- Fe4CoPb2 (space group R-3m, rhombohedral): MACE-MPA-0 (machine-learned potential) incompressibility 112 GPa
- ordered Cd0.25Hg0.75S0.625Se0.375 (space group P3m1, trigonal): r²SCAN (remark: doubtful) enthalpy of formation -0.35 eV atom⁻¹
- Rb2SiAsP (space group Ima2, orthorhombic), on the lattice of K2SiAsP: PBEsol+D3 CBM effective mass 0.61 mₑ
- Pt6CuSb (space group I4/mmm, tetragonal): rev-vdW-DF2 density of electronic states g(E) within roughly 0.4 eV on either side of the Fermi level 0.754 states/eV per atom